rSCAN run on tetragonal Mg3Zr4Al in P4/mmm finished: average DOS within approximately ±0.2 eV of the Fermi level = 0.669 states/eV per atom
HSE06 hybrid DFT run on hexagonal BaRh3B2 in P6/mmm, -1% equibiaxial strain in (0001) finished: average DOS within approximately ±0.2 eV of the Fermi level = 0.243 states/eV per atom, energy difference ΔE with respect to the unstrained lattice = 3.864 meV/atom, mean in-plane stress σ_∥ (positive = tensile) = -4.499 GPa
rev-vdW-DF2+SOC run on Mn3Te4 in R-3m (remark: doubtful) finished: average DOS within approximately ±0.2 eV of the Fermi level = 0.546 states/eV per atom
GGA-PBEsol run on cubic AuCu in P2_13 finished: average DOS within approximately ±0.2 eV of the Fermi level = 0.360 states/eV per atom